DFT results

monoclinic magnesium thallium indium chloride (MgTlInCl₄) [Cm, No. 8]; GGA-PBEsol; longitudinal speed of sound in a polycrystal 2.491 km/s; transverse speed of sound in a polycrystal 1.451 km/s; elastic Debye temperature 162.0 K
rhombohedral ScGeSbTe₄ [R3m, No. 160], -1.5% biaxial strain parallel to (0001); r2SCAN+rVV10; lowest optical phonon at the zone centre (negative if imaginary) 32.82 cm⁻¹
hexagonal intermetallic BaRh [P6₃/mmc, No. 194]; HSE06; lowest optical phonon at the zone centre (negative if imaginary) 35.54 cm⁻¹
tetragonal intermetallic BaScAl [P4/nmm, No. 129]; revTPSS; theoretical band gap 0.00 eV
hexagonal niobium nickel silicide (NbNi₆Si) [P6̄m2, No. 187], in the NbNi₆Ga lattice; GGA-PBEsol; density of states within about 0.2 eV of the Fermi level 0.436 states/eV per atom
HfIrPtNi [Pmmm]; HSE06 (remark: doubtful: the cells may be in different spin or electronic states, so their differences needn't come from the stated change); volume 15.0 Å³ per atom
orthorhombic intermetallic TaIr₅ [Cmmm, No. 65], -0.75% biaxial strain parallel to (001); mBEEF; density of states within about 0.2 eV of the Fermi level 0.556 states/eV per atom; energy relative to the unstrained cell 3.521 meV/atom; mean in-plane stress, positive in tension -5.268 GPa
tetragonal calcium lanthanum iron carbide (Ca₃LaFe₄C₄) [I4mm, No. 107], -1% biaxial strain parallel to (100); HISS; theoretical band gap 0.00 eV
orthorhombic BaPdAgSnGe [Imm2, No. 44]; MS-PBEl; volume 23.9 Å³ per atom
MgSb2 [Pna21]; optPBE-vdW; volume 37.1 Å³ per atom
CdAlGaSe3Te [P1], -1.5% biaxial strain in the (100) plane; HSE06; theoretical band gap 2.54 eV
BaY2Ag3 [P4/mmm]; LDA (remark: doubtful: it includes the strain energy of another functional's geometry); formation energy -0.27 eV per atom
monoclinic tungsten molybdenum sulfide (W₂MoS₆) [Cm, No. 8], +2.4% biaxial strain parallel to (001); r2SCAN+D3(BJ); longest distance from S to its first shell of neighbours 2.420 Å; strain normal to the (001) plane -0.703 %
ScSbSe3 [P21/m], -2% uniaxial strain along [100]; r2SCAN+D3(BJ); volume 26.0 Å³ per atom
orthorhombic Ti₃Ir₂AgGaAl₂ [Amm2, No. 38]; r²SCAN; volume 15.4 Å³ per atom
hexagonal intermetallic LaNi₃Cu₂ [P6/mmm, No. 191], -2.4% biaxial strain parallel to (0001); PET-OMat-S (machine-learned potential); lowest optical phonon at the zone centre (negative if imaginary) 46.33 cm⁻¹
Ba2Au2Sn [Immm]; HSE06; theoretical band gap 0.00 eV
trigonal CsTiO₆Cl [P312, No. 149], under biaxial strain of +2.4% in the (0001) plane, other dimensions fixed; HSE06; theoretical band gap 2.62 eV
rhombohedral KNCO [R3m, No. 160]; PBE0; volume 20.3 Å³ per atom
rhombohedral Ba₂AuO₂Br [R3̄m, No. 166]; r²SCAN; mean electron effective mass 0.65 electron masses
antiperovskite Y₃AlC; RPA@r2SCAN; formation energy -0.57 eV per atom
trigonal ZnGeTeO₆ [P312, No. 149]; GGA-PBEsol; formation energy -1.35 eV per atom
monoclinic GaAl₂B₂N₅ [Cm, No. 8]; r2SCAN+D3(BJ)-ATM; static dielectric constant 10.8
monoclinic magnesium gold fluoride (MgAu₂F₈) [C2/m, No. 12], -4.5% biaxial strain parallel to (001); HSE06+D3(BJ) (remark: without LO-TO splitting); highest zone-center phonon frequency 692 cm⁻¹
hexagonal tantalum germanide (TaGe) [P6̄m2, No. 187]; HSE12s+SOC; volume 16.7 Å³ per atom
tetragonal intermetallic Ti₄RhPd [P4/mmm, No. 123], under biaxial strain of -3% in the (001) plane, other dimensions fixed; r²SCAN; theoretical band gap 0.00 eV
HfPS [P4/nmm]; r²SCAN (remark: doubtful); resistivity times mean free path, ρλ (along c) 76.52 10⁻¹⁶ Ω m²
trigonal lithium ruthenium fluoride (LiRuF₆) [P312, No. 149]; DD-RSH-CAM; net magnetic moment 0.38 μB per atom
orthorhombic hafnium titanium carbide (HfTiC) [Fmmm, No. 69]; r²SCAN; formation energy -0.31 eV per atom
tetragonal nickel boride (Ni₂B) [I4/mcm, No. 140], at p = 3 GPa; GGA-PBEsol (remark: without LO-TO splitting); highest zone-center phonon frequency 510 cm⁻¹
monoclinic Ag₂Ga₂SSe₃ [C2, No. 5]; TM; volume 23.1 Å³ per atom
tetragonal YScGa₂O₄Se₂ [I4mm, No. 107]; GGA-PBEsol; formation energy -2.25 eV per atom